{"compound": "amorphous SiO2 with 4.1 OH per nm²", "system": "band of the symmetric C-H stretch of CH3 bonded to C (mixed with the antisymmetric C-H stretch of CH2 bonded to C and N; the higher in wavenumber of 2 such; one mode per cell) at the reacting site before the step (O)2Hf(NEtMe)2* + H2O → (O)2Hf(NEtMe)(OH)* + HNEtMe (earlier: Hf(NEtMe)4 binds at O-H and loses NEtMe as HNEtMe, then the grafted group loses NEtMe as HNEtMe to another O-H), 1.5 nm² cell", "method": "GGA-PBEsol", "remark": "one small patch, and a learned potential made the glass", "mean length of the stretching bonds [Å]": 1.103}